DFT results

When an added hydrogen atom in amorphous Ti42Si8N50 (not ZPE-corrected, mean across cells) is calculated with r2SCAN (remark: not checked against measurements; the glass itself settled at a site, which makes this unsure; for H in metallic glasses such barriers are mostly above the measured ones; a learned potential made the glass), the Ea for diffusion is 1.86 eV.

When an added oxygen atom in amorphous Ta2N (in one simulation cell, at the highest saddle point of the most favorable long-range diffusion path, 1.98, 1.99 and 2.20 Å from neighboring Ta atoms, excluding zero-point energy) is calculated with PBEsol on rescaled r²SCAN geometries (remark: not checked against measurements; the glass itself settled at a site, which makes this unsure; for H in metallic glasses such barriers are mostly above the measured ones; a learned potential made the glass), the Ea for diffusion is 1.86 eV.